[hybrid DFT (HSE06)] LaCeCu₂Sn₂ in P6̄m2 (remark: doubtful): mean atomic volume = 25 Å^3/atom
[MACE-MPA-0 (machine-learned potential)] LaBiO3 in P-3m1: softest optical mode frequency at q = 0 (negative if unstable) = 28.76 cm⁻¹